Simulation summary

LaZn₅(10-10) on hexagonal CdS(10-10) was studied in r2SCAN+rVV10 (remark: this method failed a lab check: work of separation), where its work of separation equals 1.35 J/m2. Within r2SCAN with hybrid band edges, an amorphous La₀.₉Si₀.₁O₁.₅₅/GaN gate stack (remark: a learned potential made the glass; this method failed a lab check: barrier for electrons) is found to have an electron tunneling barrier of 2.07 eV. Within r2SCAN+rVV10 with HSE06 band edges, a TaS₂ contact to monolayer SnO (remark: this method failed a lab check: a barrier's change between two contacts, against spectra) is found to have an electron Schottky barrier of 3.27 eV and a hole Schottky barrier of 0.719 eV. Within r2SCAN with HSE06 band edges, WC on CdSe(0001) (remark: this method failed a lab check: a barrier's change between two contacts on one III–V crystal; this method failed a lab check: a barrier's change between two nitrides or other such compounds on Si or Ge) is found to have an electron Schottky barrier of -1.00 eV and a hole Schottky barrier of 2.42 eV. P6/mmm SrAg5(0001) on P63/mmc Ho(0001) was studied in r2SCAN+rVV10, where its work of separation equals 2.36 J/m2, its minimum atom–atom distance between film and substrate equals 2.86 Å and its contact potential equals 0.91 eV. SrTiO₃(110) on cubic LaAlO₃(110) was studied in r2SCAN+rVV10, where its work of separation equals 3.50 J/m2, its minimum atom–atom distance between film and substrate equals 1.88 Å and its dipole-induced potential shift at the interface equals 0.16 eV. I-42m Ag2BaGeS4(100) on Fm-3m CeO2(111) was studied in r2SCAN+rVV10, where its work of separation equals 0.49 J/m2, its minimum atom–atom distance between film and substrate equals 2.69 Å and its dipole-induced potential shift at the interface equals 0.55 eV. Within r2SCAN with hybrid band edges, an amorphous Al₀.₇Si₀.₃O₁.₂N₀.₃/GaN gate stack (remark: a learned potential made the glass) is found to have a hole tunneling barrier of 0.599 eV.